Computed values

formula  space group  case  method  remark  result
Ag₂Nb  Immm, No. 71  -  PET-OMat-S (machine-learned potential)  -  lowest q = 0 optical phonon frequency ν_opt (minus sign if imaginary) 92.76 1/cm
Ni2Cu3Pt3Al2  Pm  on the lattice of Ni2Cu3Ag3Al2  TM  -  net magnetic moment μ 0.1 μ_B/atom
Co2Ni2Cu3  Imm2  -0.5% uniaxial strain along [001]  hybrid DFT (HSE06)  -  DOS near EF (about ±0.2 eV) 0.342 states/eV per atom; spin polarization around the Fermi energy -34.26 %; max. atomic spin moment ms 2.207 Bohr magnetons
TiRu2Ni  P4/mmm  -  MACE-MPA-0 (machine-learned potential)  -  volume per atom 13 Å³ per atom
ordered Hg₀.₈Zn₀.₂Se₀.₂Te₀.₈  I4̄m2, No. 119  -2% biaxial strain in the (001) plane  Stillinger-Weber (force field)  -  volume per atom 31 Å³ per atom
OsBe₄Ge  F4̄3m, No. 216  -  optPBE-vdW  without LO-TO splitting  top zone-centre optical mode 725 1/cm
PtTi₂Te₆  C2/m, No. 12  at 6 GPa  r2SCAN+D3(BJ)  -  calculated bandgap 0.0 eV
Mn₂Gd₂O₇  C2/m, No. 12  -3.6% uniaxial strain along [100]  DFT (PBEsol)  -  maximum first-shell Gd–neighbour separation r_max 2.305 Å; average transverse strain 1.889 %
Sr2NH  Fd-3m  -  hybrid DFT (HSE06)  -  E_form -0.6 eV/atom
In₅N₃As₂  R3m, No. 160  -  PET-OMat-S (machine-learned potential)  -  lowest q = 0 optical phonon frequency ν_opt (minus sign if imaginary) 32.73 1/cm
CoTaGe₂  P4/nmm, No. 129  -  DFT (PBEsol)  -  DOS near EF (about ±0.2 eV) 0.512 states/eV per atom; arithmetic mean of the Voigt and Reuss shear moduli 101.7 GPa; Hill Young's modulus EH 257.3 GPa; C11 288.5 GPa; C12 140.6 GPa; C13 128.9 GPa
C₄H₂₀Cl₆Ir₂O₆  P1̄, No. 2  -1.6% biaxial strain in the (001) plane  r2SCAN+D3(BJ)  -  calculated minimum direct energy gap 2.502 eV